Computed values

titanium bismuth scandium oxide (TiBiSc2O6) (space group R3) by DFT (PBE) → net spin moment 0.10 Bohr magnetons per atom
intermetallic CoAg(11-20) (space group P-6m2), 5.3 Å thick film by DFT (PBE) → net spin moment 0.87 Bohr magnetons per atom
TiSi (titanium monosilicide), film, in (001) orientation,, thickness ≈ 10 Å, Pt substituted for the outermost Si by AM05 → net spin moment 0.07 Bohr magnetons per atom
intermetallic NiPt(11-20) (space group R-3m), 6.7 Å thick film by DFT-LDA → net spin moment 0.46 Bohr magnetons per atom